Computed values

(001)-oriented ReMgSr₂O₆ surface (No. 12), a half-occupied layer of Mg termination above O
functional: DFT-r2SCAN
surface energy γ: 1.38 J/m²

(110)-oriented Al₂Ru₃B₂ surface (No. 65), Al termination above B
functional: DFT-r2SCAN
surface energy γ: 2.71 J/m²

(112̄1)-oriented Au₅Rb surface (No. 191), a half-occupied layer of Au termination above RbAu₄
functional: DFT-r2SCAN
surface energy γ: 0.67 J/m²

full-Heusler Fe2NbAl (Fm-3m), (100) surface, ending in half a plane of Fe over NbAl
functional: DFT-r2SCAN
surface energy γ: 3.62 J/m²

HfNiZn5 (P4/mmm), (112) surface, ending in 2 Zn over HfNiZn
functional: DFT-r2SCAN
surface energy γ: 1.50 J/m²

rutile NbO2 (P42/mnm), (001) surface, ending in half a plane of NbO2 over NbO2
functional: DFT-r2SCAN
surface energy γ: 1.28 J/m²

(110)-oriented La₅Si₂Bi₂ surface (No. 64), a half-occupied layer of La termination above La and Si
functional: r2SCAN+rVV10
surface energy γ: 1.03 J/m²

(100)-oriented CuNd₂KS₄ surface (No. 63), CuNd2KS4 termination above CuNd2KS4
functional: DFT-r2SCAN
surface energy γ: 0.82 J/m²

(11̄0)-oriented BaCaO₄ surface (No. 2), O termination above BaCaO₂
functional: DFT-r2SCAN
surface energy γ: 0.46 J/m²

(100)-oriented Al₂Tm surface (No. 227), a half-occupied layer of Al termination above Tm
functional: DFT-r2SCAN
surface energy γ: 1.57 J/m²

(0001)-oriented Rh₄FeSi₂ surface (No. 166), Rh termination above Si
functional: DFT-r2SCAN
surface energy γ: 1.85 J/m²

SrZnTeO5 (C2/c), (110) surface, ending in SrO over Zn
functional: DFT-r2SCAN
surface energy γ: 0.85 J/m²